Computed values

## Ag₂₃BaF₄₈Ni₇Zn (#2)
r²SCAN+U results
ΔH_f: -1.66 eV per atom

## LiO₄V₃ (#65)
r²SCAN results
ΔH_f: -2.42 eV per atom

## AgIr₁₁Sn₁₀Te₂ (#164)
r²SCAN results
ΔH_f: -0.21 eV per atom

## CuBS2 (Pca21)
r²SCAN results
ΔH_f: -0.44 eV per atom

## germania (#87)
HSE06 results
ΔH_f: -1.67 eV per atom
experiment: GeO2 (quartz type, P3121): formation enthalpy = -131.7 kcal/mol

## Rb4U5O15 (P4/mmm)
r²SCAN results
ΔH_f: -3.19 eV per atom

## Ba₂O₁₂Re₂W (#15)
r²SCAN results
ΔH_f: -2.42 eV per atom

## FePd3Tl (Cmmm)
r²SCAN results
ΔH_f: -0.18 eV per atom

## AuHg₂ (#194)
r²SCAN+rVV10 results
ΔH_f: 0.09 eV per atom

## B₄LaW (#10)
r²SCAN+rVV10 results
ΔH_f: -0.50 eV per atom

## Ba₆GdKO₂₄Ti₆Zr₂ (#8)
r²SCAN results
ΔH_f: -3.41 eV per atom

## Li2Sr3GeTe2 (P-3m1)
r²SCAN+rVV10 results
ΔH_f: -1.23 eV per atom